Simulation summary

rev-vdW-DF2//r²SCAN+rVV10 run on clean GaN(0001)-2×2 with Ga adatoms, neutral Sn atom on Ga's site, 1.05 nm² cell (remark: r2SCAN+rVV10 missed its lab check; its electronic state is in doubt; the polar slab has an unscreened field) finished: segregation energy from the fifth atomic layer to the top atomic layer (a site that bears an adatom) (negative if favourable) = -1.91 eV